First-principles data

According to LAK on r2SCAN geometries, an O atom (bonded to 1 In, 1 Ga and 1 Zn; 3.74 Å from the defect) at interstitial H (charge -1; as H on metal; nearest metals In at 1.8 Å, Ga at 2.8 Å, In at 3.1 Å, In at 3.1 Å and Zn at 3.2 Å) in low-density amorphous InGaZnO4 (4.75 g/cm³) (remark: such values missed their lab check; a learned potential made the glass; usually not the lowest form at this charge) has a ¹⁷O QCC (C_Q) of 5.03 MHz.